Computed values

InGa$_{3}$As$_{2}$SbP (Pm, monoclinic) | PET-MAD-S 1.6 (machine-learned potential) | minimum optical phonon frequency ω$_{min}$ at the Γ point (imaginary modes negative) 46.43 cm^-1
NbPt$_{2}$S$_{2}$Se$_{4}$ (P3m1, trigonal) | r2SCAN+D3(BJ) | minimum optical phonon frequency ω$_{min}$ at the Γ point (imaginary modes negative) 20.67 cm^-1
Ga$_{6}$P$_{2}$AsSb$_{3}$ (P3m1, trigonal) | DFT (r2SCAN) | minimum optical phonon frequency ω$_{min}$ at the Γ point (imaginary modes negative) 34.83 cm^-1
Ta$_{2}$Pd (P4/nmm, tetragonal), +0.75% shear deformation between [001] and [100] | DFT-PBEsol | minimum optical phonon frequency ω$_{min}$ at the Γ point (imaginary modes negative) 82.32 cm^-1
BaTiN2 (P4/nmm, #129) | PET-OMAD-S (machine-learned potential) | minimum optical phonon frequency ω$_{min}$ at the Γ point (imaginary modes negative) 107.9 cm^-1
LaPdSi (P$\bar{6}$m2, hexagonal) | DFT-PBEsol | minimum optical phonon frequency ω$_{min}$ at the Γ point (imaginary modes negative) 93.24 cm^-1 | phonon-limited in-plane resistivity ρ$_{ab}$ at 300 K 42.67 micro-ohm cm | phonon contribution to the c-axis resistivity at 300 K 178.0 micro-ohm cm | total EPC strength λ 0.969 | conduction-electron mean free path at 300 K 3.051 nm
PbSnSeS (Pmm2, orthorhombic), +2% (100) biaxial strain | SevenNet-l3i5 (machine-learned potential) | minimum optical phonon frequency ω$_{min}$ at the Γ point (imaginary modes negative) -113.3 cm^-1
Au$_{3}$AgZn$_{4}$ (R$\bar{3}$m, rhombohedral) | MACE-MPA-0 (machine-learned potential) | minimum optical phonon frequency ω$_{min}$ at the Γ point (imaginary modes negative) 37.17 cm^-1
Zn$_{3}$Al (Cmmm, orthorhombic) | PET-MAD-S 1.6 (machine-learned potential) | minimum optical phonon frequency ω$_{min}$ at the Γ point (imaginary modes negative) 87.41 cm^-1
isoferroplatinum (FePt$_{3}$), +1.6% (001) biaxial strain, out-of-plane dimension fixed | DFT (r2SCAN) (remark: not the ground state) | minimum optical phonon frequency ω$_{min}$ at the Γ point (imaginary modes negative) 93.58 cm^-1
InGaTe$_{3}$ (Cmc2$_{1}$, orthorhombic), ε = +4.5% along [100], all other strain components zero | rVV10 | minimum optical phonon frequency ω$_{min}$ at the Γ point (imaginary modes negative) 18.31 cm^-1
Ni$_{4}$SnSiO$_{8}$ (F$\bar{4}$3m, cubic), at 4 gigapascals | DFT (r2SCAN) | minimum optical phonon frequency ω$_{min}$ at the Γ point (imaginary modes negative) 149.5 cm^-1
SrCaCdS3 (C2/c), on the lattice of SrCaMgS3 | DFT-PBEsol | minimum optical phonon frequency ω$_{min}$ at the Γ point (imaginary modes negative) 35.02 cm^-1 | mean clamped-ion dielectric constant 6.179 | orientationally averaged refractive index in the long-wavelength limit 2.486
A7 Sb, +3.38% shear deformation between [1$\bar{1}$00] and [0001] | DFT (LDA) | minimum optical phonon frequency ω$_{min}$ at the Γ point (imaginary modes negative) 93.55 cm^-1
NbTiSi$_{2}$ (Amm2, orthorhombic) | DFT-PBEsol | minimum optical phonon frequency ω$_{min}$ at the Γ point (imaginary modes negative) 180.6 cm^-1 | total EPC strength λ 0.420 | conduction-electron mean free path at 300 K 5.318 nm
BaNiBr6 (R-3m) | DFT-PBEsol | minimum optical phonon frequency ω$_{min}$ at the Γ point (imaginary modes negative) -27.06 cm^-1